DFT results

Formula  Space group  System  Method  Result  expt.
OsO3  P21/c  -  r2SCAN+rVV10  D_calc 8.70 g/cm³; cohesive energy 5.27 eV per atom; D(EF) 0.088 per eV per atom  -
CuGe2O5  Pmma  -  r2SCAN+rVV10  D_calc 4.74 g/cm³; formation energy with respect to competing phases 105 meV per atom; cohesive energy 4.83 eV per atom  -
MnFeHfN3  P21/m  -  r2SCAN  D_calc 7.62 g/cm³; formation energy with respect to competing phases 72 meV per atom; cohesive energy 5.66 eV per atom; D(EF) 0.25 per eV per atom  -
Li2VO2  P-3m1  -  r2SCAN+U  D_calc 3.68 g/cm³; formation energy with respect to competing phases 67 meV per atom  -
TcAg2Zn  R-3m  -  r2SCAN  D_calc 10.08 g/cm³; formation energy with respect to competing phases 51 meV per atom; cohesive energy 3.37 eV per atom; D(EF) 0.33 per eV per atom  -
Ti2Co2NiCuInGa  Pmm2  -  r2SCAN  D_calc 8.03 g/cm³; formation energy with respect to competing phases 36 meV per atom; cohesive energy 4.44 eV per atom; D(EF) 0.43 per eV per atom  -
La3ScGe3  Pnma  -  r2SCAN  D_calc 5.48 g/cm³; formation energy with respect to competing phases 81 meV per atom; cohesive energy 4.81 eV per atom; D(EF) 0.07 per eV per atom  -
Rb2ThIrO6  Fm-3m  -  HSE06  D_calc 7.61 g/cm³  -
LaInGa2O6  P212121  -  r2SCAN  D_calc 6.75 g/cm³; cohesive energy 5.29 eV per atom  -
MnBe3  Pmmn  -  r2SCAN  D_calc 3.78 g/cm³; formation energy with respect to competing phases 78 meV per atom; cohesive energy 3.76 eV per atom; D(EF) 0.16 per eV per atom  -
Ge2Se5  P21/c  -  r2SCAN+rVV10  D_calc 4.40 g/cm³; formation energy with respect to competing phases 37 meV per atom; cohesive energy 3.31 eV per atom  -
YRuGaSb3  P4mm  -  r2SCAN+rVV10  D_calc 7.54 g/cm³; formation energy with respect to competing phases 128 meV per atom; cohesive energy 4.29 eV per atom; D(EF) 0.47 per eV per atom  -
alpha-Rh2O3  -  treated as non-magnetic  r2SCAN  D_calc 7.97 g/cm³; cohesive energy 4.77 eV per atom  Rh2O3 (rhombohedral, R-3c): density 8.2 g/cm³
ZnMnCrTe3  P3m1  -  r2SCAN+rVV10  D_calc 6.11 g/cm³; formation energy with respect to competing phases 35 meV per atom; cohesive energy 3.20 eV per atom; D(EF) 0.15 per eV per atom  -
CuGaSi2  Cmmm  -  r2SCAN  D_calc 4.56 g/cm³; formation energy with respect to competing phases 52 meV per atom; cohesive energy 4.02 eV per atom; D(EF) 0.15 per eV per atom  -
Mn2VS3  Pmmn  -  r2SCAN+rVV10  D_calc 4.35 g/cm³; formation energy with respect to competing phases 4 meV per atom; cohesive energy 4.69 eV per atom  -
Fe3Co3C  Pbcm  -  r2SCAN  D_calc 8.34 g/cm³; formation energy with respect to competing phases 331 meV per atom; cohesive energy 4.97 eV per atom; D(EF) 0.77 per eV per atom  -
BiCo2MoO4NF2  I4mm  -  r2SCAN+rVV10  D_calc 6.52 g/cm³; cohesive energy 4.74 eV per atom  -
Ti7B3  P21/m  -  r2SCAN  D_calc 4.57 g/cm³; formation energy with respect to competing phases 13 meV per atom; cohesive energy 5.66 eV per atom; D(EF) 0.52 per eV per atom  -
TiMnAuP  P4/nmm  -  r2SCAN+rVV10  D_calc 9.17 g/cm³; formation energy with respect to competing phases 74 meV per atom; cohesive energy 4.71 eV per atom; D(EF) 0.38 per eV per atom  -
HgWI6  P-1  -  r2SCAN+rVV10  D_calc 5.99 g/cm³; formation energy with respect to competing phases 31 meV per atom; cohesive energy 2.41 eV per atom  -
Ba2VP4  I-42d  -  r2SCAN  D_calc 3.92 g/cm³; formation energy with respect to competing phases 180 meV per atom; cohesive energy 4.07 eV per atom  -
Sr2SnWO6  P21/c  -  r2SCAN  D_calc 6.18 g/cm³; formation energy with respect to competing phases 79 meV per atom; cohesive energy 5.78 eV per atom  -
SrIn2RuO6  Pnma  -  r2SCAN  D_calc 6.56 g/cm³; formation energy with respect to competing phases 79 meV per atom; cohesive energy 4.87 eV per atom  -
Ba4Mn2Ta2O11F  P42/mmc  -  r2SCAN  D_calc 7.34 g/cm³; formation energy with respect to competing phases 34 meV per atom; cohesive energy 6.21 eV per atom  -
NiAl3SiN5  P42mc  -  r2SCAN  D_calc 3.92 g/cm³; formation energy with respect to competing phases 124 meV per atom; cohesive energy 5.56 eV per atom  -
SrMgH4  Cmc21  -  r2SCAN  D_calc 2.59 g/cm³; formation energy with respect to competing phases -6 meV per atom; cohesive energy 2.63 eV per atom  -
NbCu4  I4/m  -  r2SCAN  D_calc 8.99 g/cm³; formation energy with respect to competing phases 132 meV per atom; cohesive energy 4.28 eV per atom; D(EF) 0.63 per eV per atom  -
Cu5RuO4  P2/m  -  r2SCAN  D_calc 6.99 g/cm³; formation energy with respect to competing phases 139 meV per atom; cohesive energy 4.24 eV per atom; D(EF) 0.27 per eV per atom  -
CuSc3O6  P2/c  -  r2SCAN  D_calc 4.50 g/cm³; formation energy with respect to competing phases 71 meV per atom; cohesive energy 6.28 eV per atom  -
tetragonal WSi2  I4/mmm  -  r2SCAN  D_calc 9.90 g/cm³; formation energy with respect to competing phases -101 meV per atom; cohesive energy 6.08 eV per atom; D(EF) 0.06 per eV per atom  density 9870 kg/m³ (C11b)
Pd3Se2  R32  -  r2SCAN  D_calc 8.38 g/cm³; formation energy with respect to competing phases 16 meV per atom; cohesive energy 3.78 eV per atom; D(EF) 0.37 per eV per atom  -